Q: What does r2SCAN give for a Ga atom (neighbours O at 1.87, 1.89 and 1.91 Å; nearest metal Ga at 3.12 Å; 1.83 Å from the defect) with the most spin in its sphere at an O vacancy (charge +1; the missing O was bonded to 2 In and 2 Ga; nearest metals Ga at 1.8 Å, Ga at 2.1 Å, In at 2.2 Å, In at 2.5 Å and Zn at 3.3 Å) in amorphous 2:3:1 indium-gallium-zinc oxide (remark: a learned potential made the glass; this form is never the stable one in HSE06)?
A: The net s spin on the atom (in its PAW sphere) is 0.115 electrons, the net p spin on the atom (in its PAW sphere) is 0.087 electrons and the net d spin on the atom (in its PAW sphere) is 0.004 electrons.

Task: estimate the r2SCAN on r2SCAN+rVV10 geometries result for a C atom (bonded to H, O and 2 C) of gaseous isopropoxodimethylindium (InMe2(OiPr)) (isolated molecule).
Answer: Bader charge of C (ground state) 0.61 e and Bader charge of C (with the core hole, counting its charge) -0.53 e

Q: What does optB88-vdW//r2SCAN+rVV10 give for the reaction MoO2Cl2 → MoOCl2* + O* at a full inhibitor layer of acetylacetone (enol) (bound by Hacac → C5H7O2* + ½ H2; 2.7 per nm²) on clean (0001) facet of Co (in-plane cell area 1.47 nm²) (remark: not checked against measurements; the inhibitors move aside, over an unknown barrier; the top may be a constrained point on the way into the layer)?
A: The transition-state energy (relative to the separated reactants) is 0.29 eV and the shift of the transition-state energy by the inhibitor (inhibited less uninhibited surface, each at its best site) is 1.79 eV.

Q: What does PBEsol give for polar orthorhombic ZrO<sub>2</sub> with Ti substituting for 3.12% of the cations (zero stress, single Zr<sub>31</sub>TiO<sub>64</sub> SQS, single domain, axis 1 ∥ long axis, axis 3 ∥ P (fluorite reference)) (remark: not checked against measurements)?
A: The elastic constant C11 is 344 GPa, the elastic constant C22 is 368 GPa, the elastic constant C33 is 359 GPa, the elastic constant C23 is 119 GPa, the elastic constant C13 is 100 GPa and the elastic constant C12 is 133 GPa.

Task: estimate the rev-vdW-DF2 result for the reaction cyclo[C(CH3)(SiI2)CHCHCHCH]* → (MeCp)* + SiI2* on Si-terminated PtSi(011) (axes b < a < c) (remark: not checked against measurements).
Answer: reaction energy (each species adsorbed separately) 0.33 eV

Q: What does r2SCAN+rVV10 give for Ti-substituted ZrO<sub>2</sub> (monoclinic, P21/c) with a Ti cation fraction of 12.5% (in-plane cell vectors of the polar phase's (001) plane scaled by +2% biaxial strain, own orientation of lowest energy, one special quasi-random Zr<sub>28</sub>Ti<sub>4</sub>O<sub>64</sub> cell) (remark: not checked against measurements)?
A: The shortest edge of the pseudocubic cell is 5.110 Å, the middle edge of the pseudocubic cell is 5.117 Å and the longest edge of the pseudocubic cell is 5.365 Å.

Q: What does B2GP-PLYP-D3(BJ)//ωB97X-D3(BJ) give for the gas-phase dissociative ionization e⁻ + nBuNH2 → nBu⁺ (rearranged) + NH2 + 2 e⁻ (parent molecule: butylamine) (remark: this method's mean absolute error is over its lab check's limit)?
A: The thermochemical threshold energy at 0 K is 10.55 eV.

Q: What does r2SCAN give for a Si dangling bond (backed by two Si and one O) near the interface of HfO2/SiO2 on Si(001) (0.6 Å into the Si from interface 1, the upper (001) face of Si against SiO2, total charge 0, reaction: Si• + HCl → Si-Cl + H) (remark: one path at one site in one model; the released atom ends up bonded, not free; not checked against measurements)?
A: The energy of the initial state relative to the neutral dangling bond alone and HCl in the gas is 0.54 eV, the energy of the transition state relative to the neutral dangling bond alone and HCl in the gas is 1.00 eV and the reaction energy from separated reactants to separated products is 0.61 eV.